Simulation summary

According to DFT-r2SCAN, trigonal Cr2 O8 Sc1 Tl1 (space group #164) has an effective mass of electrons of 2.00 m0.
At the r2SCAN+U level, CoAsO4 (space group Imma) shows a conduction-band density-of-states effective mass of 1.3 m0, an effective density of states in the conduction band at room temperature of 3.6e+19 per cm³, a spacing of the two lowest CBs of 0.27 eV, an effective mass of holes of 4.5 m0, a m_h* (DOS) of 17 m0 and an effective density of states for holes at room temperature of 1.8e+21 per cm³.
At the DFT-r2SCAN level, monoclinic Mn2 Nb6 Ti1 (space group #12) shows a V_zz(Ti) of 1.82 ×10²¹ V/m², an EFG asymmetry parameter η at the Ti site of 0.86, an absolute value of eQV_zz/h at the titanium nucleus of 10.8 MHz, a highest-frequency Ti NQR line of 2.14 MHz, a V_zz(Mn) of -1.95 ×10²¹ V/m² and an EFG asymmetry parameter η at the Mn site of 0.96.
At the r2SCAN+rVV10 level, C12H18Au2CuN6 (space group P21) shows a N–H nearest-neighbor distance of 1.02 angstrom, a C–H nearest-neighbor distance of 1.09 angstrom, a C–N nearest-neighbor distance of 1.16 angstrom, a Cu–N nearest-neighbor distance of 1.96 angstrom and an Au–C nearest-neighbor distance of 1.97 angstrom.
According to DFT-r2SCAN, orthorhombic Ge1 Na1 O5 Sb1 (space group #33) has an electron effective mass along the c axis of 0.37 m0, an effective mass of electrons along the crystallographic a axis of 0.41 m0 and a conduction-band effective mass along b of 0.42 m0.
At the DFT-r2SCAN level, orthorhombic Cu1 Er2 Ge6 (space group #38) shows a plasma frequency of 3.98 eV, a √⟨v_F²⟩ of 7.40 ×10⁵ m/s, an electrical resistivity times electron MFP of 25.0 ×10⁻¹⁶ Ω m², a lowest plasma frequency ω_p of 2.96 eV, a maximum plasma energy ħω_p of 4.53 eV and a ρλ product along the best axis of 21.0 ×10⁻¹⁶ Ω m².
According to r2SCAN+rVV10 shifted to the HSE06 gap, monoclinic Ag1 Se3 Sr1 Y1 (space group #12) has a zero-frequency electronic refractive index of 2.57, a high-frequency dielectric constant of 6.60, a real refractive index (589 nm) of 2.82, an optical birefringence (λ → ∞) of 0.043, a birefringence Δn at 589 nm of 0.075 and an E_onset (direct absorption, α = 1/μm) of 2.16 eV.
At the DFT-r2SCAN level, orthorhombic Ca3 Rh1 Sn1 (space group #69) shows a volume per atom of 26.5 Å^3/atom.
At the DFT-r2SCAN level, MgNiRhSn (space group F-43m) shows a calculated band-gap energy (incl. SOC) of 0.00 eV.
At the DFT-r2SCAN level, tetragonal Al6 Ca1 Cu1 (space group #123) shows an unscreened Drude ħω_p of 4.48 eV, a minimum unscreened plasma energy over polarizations of 3.85 eV, a lowest plasmon energy of 14.35 eV, an α_s (opaque sample) of 39 %, a T_lum (film thickness 10 nm) of 12 % and a width of the hyperbolic region of 0.00 eV.
At the DFT-r2SCAN level, rhombohedral Ac3 Ce1 O8 Rb3 (space group #166) shows a V_zz(Ac) of 54.7 ×10²¹ V/m² and an EFG asymmetry parameter η at the Ac site of 0.34.
According to r2SCAN+rVV10, tetragonal La4 N2 Sb3 Sr2 (space group #139) has an elastic shear modulus of 32.1 GPa, an E of 81.7 GPa, a lateral contraction ratio ν of 0.27, a volumetric mass density of 5.75 g/cm3, a modulus of hydrostatic compression of 59.2 GPa and a universal anisotropy factor A_U of 0.27.
According to r2SCAN+rVV10, orthorhombic Ag2 Ba1 Se2 (space group #62) has a mean Bader atomic volume of silver of 20.7 Å3, a mean Bader atomic volume of barium of 27.3 Å3 and a mean Bader atomic volume of selenium of 29.3 Å3.
At the r2SCAN+rVV10 shifted to the HSE06 gap level, triclinic C5H6F6O2 (space group #1) shows a refractive index at 589 nm in a direction 42° from the b axis of 1.46, a principal index of refraction at λ = 589 nm with vibration direction 47° from c of 1.48 and a refractive index for 589 nm light polarised parallel to the a-axis of 1.50.
At the DFT-HSE06 level, tetragonal Ce1 F8 La1 Na2 (space group #119) shows a calculated E_g of 4.68 eV.
According to r2SCAN+rVV10, BiRhBr6 (space group C2) has an electron effective mass along an axis tilted 8 degrees from [101] of 0.75 m0, a conduction-band effective mass along b of 2.6 m0 and an electron effective mass along an axis tilted 6 degrees from [10−1] of 5.0 m0.
According to DFT-r2SCAN, Sc4PdCu3 (space group P4/mmm) has a C_abs/V of a small sphere in water (400–700 nm) of 28 μm²/μm³ and a C_abs/V of a small sphere in water (700–1350 nm) of 8.1 μm²/μm³.
At the DFT-r2SCAN level, orthorhombic Ba3 Na1 O20 Si6 Y3 (space group #40) shows a Si–O nearest-neighbor distance of 1.58 angstrom, an Y–O nearest-neighbor distance of 2.24 angstrom, a Na–O nearest-neighbor distance of 2.35 angstrom and a Ba–O nearest-neighbor distance of 2.63 angstrom.
According to r2SCAN+U+rVV10, roemerite (Fe3(SO4)4·14H2O) has a heat of formation of -1.28 eV atom⁻¹.
At the r2SCAN+rVV10 level, InSb3 (space group P4/nmm) shows a volume per atom of 29.4 Å^3/atom.
According to DFT-r2SCAN, trigonal Ce1 Cu2 Li1 P2 (space group #164) has an EFG asymmetry parameter η at the P site of 0.00.
At the DFT-HSE06 level, rhombohedral Mg2 O6 Sn1 Ti1 (space group #146) shows a calculated E_g of 4.90 eV.
According to r2SCAN+rVV10, tetragonal Ba(OH)Br·2H2O (space group #129) has a conduction-band density-of-states effective mass of 0.90 m0, an effective density of states in the conduction band at room temperature of 2.1e+19 per cm³, a spacing of the two lowest CBs of 0.15 eV, an effective mass of holes of 5.0 m0, a m_h* (DOS) of 8.7 m0 and an effective density of states for holes at room temperature of 6.5e+20 per cm³.
According to DFT-r2SCAN, trigonal Nb3 Pt2 Ti4 (space group #164) has a real part of the dielectric function at 633 nm of -12 and an absorptive part ε_2 of the complex permittivity for 633 nm light of 39.
At the DFT-r2SCAN level, Sc2Ir12B7 (space group P-6) shows a 11 component of the elastic stiffness tensor in Voigt notation of 380 GPa, a 12 component of the elastic stiffness tensor in Voigt notation of 328 GPa, a 13 component of the elastic stiffness tensor in Voigt notation of 212 GPa, a 33 component of the elastic stiffness tensor in Voigt notation of 360 GPa and a 44 component of the elastic stiffness tensor in Voigt notation of 145 GPa.
According to DFT-r2SCAN, the 121Sb Mössbauer spectrum of Ba2Au4Ga3Sb (space group P-4m2) has a Sb isomer shift δ (vs. InSb) of -0.62 mm/s, a nuclear quadrupole coupling constant of antimony of 5.55 mm/s, a V_zz(Sb) of -12.7 ×10²¹ V/m² and an EFG asymmetry parameter η at the Sb site of 0.00.
At the DFT-r2SCAN level, orthorhombic Mn1 Si3 V12 (space group #47) shows a heat of formation of -0.40 eV atom⁻¹.
At the DFT-r2SCAN level, tetragonal Au1 Pt3 Sc2 Si4 (space group #115) shows a V_zz(Sc) of 1.74 ×10²¹ V/m², an EFG asymmetry parameter η at the Sc site of 0.19, an absolute value of eQV_zz/h at the scandium nucleus of 9.25 MHz and a highest-frequency Sc NQR line of 1.98 MHz.
At the DFT-r2SCAN level, cubic Cr1 Ir1 Mn1 Si1 (space group #216) shows an electron occupation of the 3p subshell per silicon atom of 3.0 and an occupied Si 3p band center relative to the Fermi level of -5.47 eV.
At the DFT-r2SCAN level, tetragonal Ag1 Ba2 Sn7 (space group #115) shows a Sn–Sn nearest-neighbor distance of 2.88 angstrom, an Ag–Sn nearest-neighbor distance of 2.98 angstrom and a Ba–Ag nearest-neighbor distance of 3.73 angstrom.
According to r2SCAN+rVV10, triclinic Br7 Li1 (space group #2) has a 44 component of the elastic stiffness tensor in Voigt notation of 3.5 GPa, a 55 component of the elastic stiffness tensor in Voigt notation of 4.4 GPa, a 66 component of the elastic stiffness tensor in Voigt notation of 2.8 GPa, a 14 component of the elastic stiffness tensor in Voigt notation of 0.1 GPa, a 15 component of the elastic stiffness tensor in Voigt notation of -1.1 GPa and a 16 component of the elastic stiffness tensor in Voigt notation of -1.0 GPa.
According to DFT-r2SCAN, Pu4C2Cl5 (space group Immm) has a mean Bader atomic volume of plutonium of 21.4 Å3, a mean Bader atomic volume of carbon of 13.2 Å3 and a mean Bader atomic volume of chlorine of 27.1 Å3.